1. gas-phase reaction SiBr2(CH3)2 → SiBr2CH3 + CH3: ωB97M-V//PBE0-D3(BJ) (remark: not checked against measurements) heat of reaction, ΔH, at 298 K 389.6 kJ mol⁻¹
2. amorphous mixed oxide of indium, gallium and zinc in the atomic proportions 3:1:2, In atom (bonded to 5 O at 2.03 to 2.28 Å), defect-free, quenched sample 6: r²SCAN with semicore states (remark: such values missed their lab check, which had only other elements; a learned potential made the glass) ¹¹⁵In nuclear quadrupole coupling constant (C_Q) -345 MHz
3. silicon-I, C on a lattice site, charge 0, Td symmetry: r2SCAN mean C–Si distance over 4 neighbors of the defect C atom in a 64-site cell with one k-point 2.029 angstrom, total spin moment m_spin 0 Bohr magnetons
4. a free-standing (0001) film of 4 cation layers cut from layered hexagonal (P63/mmc) AlN, indexed on a 3.3 × 3.3 × 4.1 Å cell, bare: r²SCAN on r²SCAN+rVV10 geometries (remark: not checked against measurements) surface energy γ (mean of both faces) 0.96 J/m2, ΔE vs. bulk WZ (P63mc) 503.2 meV per cation, energy of the crystal that it was cut from relative to the bulk wurtzite (P63mc) phase 221.8 meV per cation, magnitude of the vacuum potential step across the slab 0.00 eV
5. scandium trialuminide [Pm-3m, #221], Al on the Sc site: PBEsol + dilute-defect thermodynamics (remark: not checked against measurements) effective defect formation energy E_f,eff from the local Arrhenius slope of concentration at 300 °C, stoichiometric compound 1.70 eV, effective formation energy at 300 °C with 0.2 at.% excess Al -0.01 eV, effective formation energy at 300 °C with 0.2 at.% excess Sc 3.35 eV
6. H₂PO₄⁻-mediated Ta–O bond scission in the Ta₂O₅ model cluster TaO(OH)₂-OTaO(OH)₂ in water, 3 further explicit waters, etchant at 1 mol/L, a path on which the metal first binds the new group: ωB97M-V/C-PCM//B3LYP-D4 (remark: this method missed its lab check; includes the metal's uptake of water; the metal may hold too few waters; forms with a further bridge, which can be much lower, were left out) G_rel of the reactant complex (RC) at 25 °C, with the infinitely separated reactants set to zero -81.8 kJ mol⁻¹, relative Gibbs energy of TS1 (Ta-O formation, 25 °C, separated reactants taken as zero) -77.8 kJ mol⁻¹, free energy of intermediate 1 (bond not yet cleaved, new ligand other than water bound to the metal) at 25 °C with respect to the separated reactants -138.1 kJ mol⁻¹, relative free energy of the second transition structure (H transfer) at 25 °C, with the sum of the isolated reactants set to zero -89.0 kJ mol⁻¹, Gibbs free energy of the second intermediate (bond intact, new non-water ligand on the metal) relative to the separated reactants at 25 °C -93.1 kJ mol⁻¹, relative Gibbs energy of the post-reaction complex (25 °C, separated reactants as zero) -48.0 kJ mol⁻¹
7. monoclinic hafnium oxide, defect pair of a missing O atom and Ti on the Hf site, charge -2, spin 1, on the O site with 4 Hf at a mean 2.20 Å, about C1 symmetry, nucleus: Hf with 7 O at 2.07 to 2.26 Å, 3.39 Å from the atom with the most spin: r²SCAN on HSE06 geometries (remark: hardly checked against measurements for such a metal; the isotropic part lacks core polarization) ¹⁷⁷Hf isotropic hyperfine parameter a_iso 3.66 MHz, b(¹⁷⁷Hf) in A∥ = a + 2b -0.16 MHz
8. substitutional As at a site 4.4 Å below the Ir(111) surface: rev-vdW-DF2 h_As above the clean-surface top atomic plane -4.40 angstrom, Δr(As) relative to the lattice site 0.00 angstrom, nearest As–Ir separation 2.74 angstrom, partial charge on As from Bader analysis 0.38 e, maximum displacement of the host atoms 0.05 angstrom
9. SiClF on the Si-terminated (111) surface of CoSi₂: optB88-vdW//rev-vdW-DF2 (remark: the same calculation in rev-vdW-DF2 missed its lab check) E_form using HF, SiH₄, HCl and H₂ gases as references -2.78 eV
10. the bcc Mo(110) / 28.3 O atoms per nm² / bcc W(110) junction, listed from the bottom up, strained by up to 0.3%, close-packed rows parallel: LDA + Landauer transport (remark: the same calculation in r2SCAN missed its lab check on sharp joins of pure metals; an idealized interface; its magnetic state is unsure) specific resistance 12.6 fΩ m², R̄ (incident from bottom Mo) 93.9 %, ⟨R⟩ for electrons impinging from the top W lead 92.0 %, area-normalized Landauer conductance 0.07357 ×10¹⁵ S/m²
11. tungsten [Im-3m, #229], tin on a tungsten site at a coherent twin boundary (CTB) on (112): r2SCAN (remark: not checked against measurements) segregation energy at the site closest to the fault plane (negative = bound) -0.222 eV, segregation energy at the lowest-energy site near the fault (negative = bound) -0.388 eV
12. (11-20)-oriented α-AlF₃, reaction Al(CH3)3* → Al vacancy + Al(CH3)3(g) at a top Al atom (originally bonded to 5 F), 1.39 nm² cell: r²SCAN+rVV10 (remark: not checked against measurements; a state may be metastable; includes a rearrangement of the surface) energy cost of releasing the etch product from the surface into the gas phase 2.24 eV
13. substitutional F on the O site in amorphous In-Zn-O (In:Zn = 5:1), at an O site originally bonded to In at 2.09 Å, In at 2.10 Å, In at 2.16 Å, Fermi level at the conduction band minimum, against ½F2 and ½O2: HSE06 (remark: a learned potential made the glass; not checked against measurements; one site in one model; may include the glass's own relaxation; the ion has left its site, so it's more like an interstitial near a neutral vacancy) formation energy at charge -1 0.88 eV
14. hydrogenated amorphous carbon with 36 atomic percent hydrogen (simulated as C₉₆H₅₄), one H2O molecule, at one cell's bottleneck, in a ring of 28 C atoms, centred 1.41 Å from the nearest atom of the undisturbed glass, closest contact H to C 1.91 Å, at the transition state: r²SCAN+rVV10 (remark: the glass is a bond-switching model; for the intact gas, which may also react with the glass) net AIM charge on the molecule -0.05 e, maximum intramolecular bond length d_max 0.974 angstrom, max. atomic displ. (host atoms) 0.83 angstrom, deformation energy of the glass 0.57 eV
15. PdSi [Pnma], 0.2 at.% excess Si: RPBE + dilute-defect thermodynamics (remark: the same calculation in r2SCAN missed its lab check on diffusion in compounds) effective activation energy for Si vacancy-mediated diffusion along the a axis at 300 °C (formation + migration) 2.40 eV, effective activation energy for Pd interstitial-mediated diffusion along the a axis at 300 °C (formation + migration) 3.95 eV
16. SiO2 on Si(001) under 1.5% biaxial tension, Si atom (bonded to 1 O at 1.66 Å and 2 Si at 2.30 to 2.34 Å; 1.4 Å from the defect's centre; 0.9 Å into the Si from the interface) at an O vacancy (charge 0; 0.3 Å into the Si from the interface) in a stack: r²SCAN ΔSCF on HSE06 geometries (remark: atoms' shifts narrowly missed their lab check; one small model of the interface; the frozen core made Si's shifts 12% too large in test molecules) ΔEB(Si 2p) referenced to the mean EB inside the Si without the defect 0.86 eV
17. gas-phase ion-pair formation e⁻ + WCl5(PMe3) → WCl5⁻ + PMe3⁺ + e⁻: ωB97M-V//ωB97X-D3(BJ) (remark: not checked against measurements) thermodynamic threshold energy at 0 K 5.75 eV
18. amorphous indium gallium zinc oxide (In:Ga:Zn = 2:1:3 in atomic ratio) with interstitial fluorine, at a site where it rests at charge -1 as a fluoride ion, with F bonded to Zn at 2.13 Å, Zn at 2.21 Å, In at 2.21 Å, Fermi level at the conduction band minimum, against ½F2: HISS (remark: a learned potential made the glass; not checked against measurements; one site in one model) formation energy at charge -1 -3.79 eV
19. gaseous AlMe2(OiPr), name: isopropoxodimethylaluminium (DMAI): binary-encounter-Bethe (BEB) theory on Hartree-Fock orbitals with an ωB97M-V threshold (remark: not checked against measurements) peak electron-impact total ionization cross section (TICS) 18.1 Å², incident electron energy at maximum ionization cross section 75 eV
20. IGZO [P2/m, #10], defect pair of a missing In atom and W on the In site, with its cations ordered, in its lowest form at each charge: HSE06 (remark: the supercell may bias an open shell's anisotropy; a charge isn't stable at this strain; not checked against measurements) (0/-1) charge transition level above the VBM at +1.5% hydrostatic volume change 3.010 eV, (0/-1) charge transition level above the VBM at +2% biaxial strain in the (001) plane 2.785 eV
21. amorphous mixed oxide of indium, gallium and zinc in the atomic proportions 2:1:2, In atom (bonded to 5 O and 1 H; to 6 O without the defect; 2.12 Å from the defect) at an O vacancy holding one H (charge +1; as H on metal; the missing O was bonded to 3 In and 1 Ga; nearest metals Ga at 1.9 Å, In at 2.2 Å, In at 2.4 Å, In at 2.5 Å and Ga at 3.4 Å): HSE06 on r²SCAN geometries (remark: such values missed their lab check, which had only other elements; a learned potential made the glass) ¹¹⁵In nuclear quadrupole coupling constant (C_Q) -195 MHz
22. 6-cation-layer unsupported (100) slab of anatase TiO₂ (space group I41/amd), bare: r²SCAN+rVV10 (remark: not checked against measurements) interlayer spacing between cation layers 1 and 2 (numbered from the surface, averaged over both faces) 1.585 angstrom, interlayer spacing between cation layers 2 and 3 (numbered from the surface, averaged over both faces) 2.159 angstrom, interlayer spacing between cation layers 3 and 4 (numbered from the surface, averaged over both faces) 1.654 angstrom
23. adsorbate-free TiN(100) versus a-Si₃N₄ with coverages of 4.3 NH₂ nm⁻² and 4.3 NH nm⁻², initial uptake of tricarbonyl(2,3-dimethylbutadiene)ruthenium after the inhibitor butanethiol (100 Pa; a layer with a one-molecule gap in each cell wherever it stays), precursor at 10 Pa: transition-state theory on rev-vdW-DF2//r²SCAN+rVV10 (no better than guessing on published processes) (remark: this method missed its lab check on sticking probabilities; first steps on ideal surfaces, not a film's selectivity; one patch of a glass that a learned potential made; the slab has a lower form; this approach missed its lab check on selectivity; uptake on TiN(100) is rough) lg of the uptake rate on TiN(100) relative to that on Si₃N₄, at 150 °C -21.4, lg of the uptake rate on TiN(100) relative to that on Si₃N₄, at 250 °C -17.9, lg of the uptake rate on TiN(100) relative to that on Si₃N₄, at 350 °C -15.5
24. RhCl(PF₃)₂ adsorbed on Rh(111) already carrying 5.1 C₂H₅ adsorbates per square nanometre, 1.57 nm² cell: rev-vdW-DF2 shortest Rh_ads–Rh_surf distance 2.60 angstrom, shortest Cl–Rh bond length between adsorbate and surface 2.35 angstrom, intra-adsorbate Rh–Cl bond length 2.48 angstrom, maximum Rh-P bond length within the adsorbate 2.20 angstrom, intra-adsorbate F–P bond length 1.59 angstrom
25. OH(ads) on bare α-phase Al₂O₃(0001), coverage 0.73 per nm², intact: RPBE-D3//r²SCAN+rVV10 (remark: not checked against measurements) adsorbate binding energy Eb (more negative = stronger binding) -2.20 eV
26. Al₃Ni [Pnma, #62], random vacancies on the Ni sublattice, 6.2 per 100 lattice sites, or 25% of the Ni sites: r²SCAN on PBEsol geometries approx. Al share of PDOS(EF) 43 %, approx. Ni share of PDOS(EF) 57 %
27. free pair of neutral antimony and platinum atoms, lowest electronic state found, relative to the separate atoms: scalar-relativistic Hartree-Fock (remark: not checked against measurements; lacks spin-orbit coupling, which matters here) E_int at R = 1.2 Å 138.2 eV, E_int at R = 1.3 Å 89.33 eV, E_int at R = 1.4 Å 57.60 eV, E_int at R = 1.5 Å 36.92 eV, E_int at R = 1.6 Å 23.31 eV, E_int at R = 1.8 Å 8.575 eV
28. gaseous CH3C(O)CHO: PBE0-D3(BJ) molecular dipole 1.07 D, E_HOMO -7.52 eV, computed HOMO-LUMO gap 4.76 eV, zero-point energy, E_ZPE 171.4 kJ mol⁻¹, standard entropy S° at 298 K 312 J/(mol K)
29. amorphous Si₃N₄ with 4.3 NH₂ and 4.3 NH per 100 Å² of surface, inhibitor layer of benzaldehyde (bound by benzaldehyde + H* → C7H7O*), 1.16 nm² cell: r²SCAN+rVV10 (remark: this method missed its lab check on layers' densities and losses; one patch of a glass that a learned potential made; the slab has a lower form; this layer may not form) reaction energy per added molecule from 0 to 0.9 per nm² -1.00 eV, reaction energy per added molecule from 0.9 to 1.7 per nm² -0.92 eV, reaction energy per added molecule from 1.7 to 2.6 per nm² -0.78 eV, reaction energy per added molecule from 2.6 to 3.4 per nm² -0.89 eV, reaction energy per added molecule from 3.4 to 4.3 per nm² -0.84 eV, reaction energy per added molecule from 4.3 to 5.2 per nm² 0.66 eV
30. amorphous SiO₂ after drying, with exposed, strained Si and a free OH coverage of 1.4 per nm², reaction SiH4 → SiH3* + H*, 1.45 nm² cell, gas at 10 Pa: transition-state theory on r²SCAN+rVV10 (remark: this method missed its lab check on sticking probabilities; one patch of a glass that a learned potential made; the slab has a lower form; with estimated vibrations) log10 of the first-order pre-exponential factor for reaction of the adsorbed species in s⁻¹ at 250 °C 11.0, base-10 logarithm of the unimolecular rate constant from the adsorbed state in s⁻¹ at 250 °C 7.5
31. S⁻ formation from gas-phase CaS by electron attachment with loss of atomic Ca: PBE0-D3(BJ)//ωB97X-D3(BJ) (remark: not checked against measurements) thermodynamic threshold energy at 0 K 1.47 eV
32. gaseous Co(CH3O)(CO)3: ωB97M-V//ωB97X-D3(BJ) GS spin multiplicity 3